Calculated properties

| crystal | space group | case | method | remark | result |
|---|---|---|---|---|---|
| CaZnSn | Pnma | (001) facet, 15.9-Å-thick slab | HSEsol | - | density of states within about 0.2 eV of the Fermi level 0.175 states/eV per atom |
| MnFe7 | I4/mmm | (100) facet, 3.9-Å-thick slab | PBEsol+SOC | doubtful | surface energy 3.00 J/m2 |
| HfVS2Se2 | Pm | two-dimensional (2D) nanosheet, 2-layer | r2SCAN+D3(BJ) | - | theoretical band gap 0.00 eV |
| Fe2Al | I41/amd | (001) surface, 22.3 Å film | r²SCAN | - | net moment 1.66 μB/atom |
| K2NaSbO4 | I-4 | (100) facet, 12.2-Å-thick slab | HISS+SOC | - | electron affinity 2.71 eV |
| BaPdNiGa | R3m | (11-20) surface, 8.6 Å film | MGGAC | - | density of states within about 0.2 eV of the Fermi level 0.542 states/eV per atom |
| Cd5ZnS6 | R3 | - | GAM | - | theoretical widest gap near the Fermi level 1.699 eV; theoretical gap between filled and empty levels 1.699 eV |
| Y5InAl2 | Fmmm | - | HSE12s | - | density of states within about 0.4 eV of the Fermi level 0.740 states/eV per atom |